We ran PBEsol on randomly placed W atoms on Al sites in Al3Sc (Pm-3m) (5.8 per 100 lattice sites, or 8% of the Al sites) and found that its typical W–W nearest-neighbor distance is 3.04 Å, its typical nearest-neighbor distance from W to Sc is 2.87 Å, its typical nearest-neighbor distance from W to Al is 2.76 Å, its typical Sc–Sc nearest-neighbor distance is 4.04 Å, its typical nearest-neighbor distance from Sc to Al is 2.85 Å and its typical Al–Al nearest-neighbor distance is 2.83 Å.